Simulation summary

Crystal, Space group, Method, Calculated bandgap energy [eV]
LaB3O6, "C2/c, #15", HSE, 7.41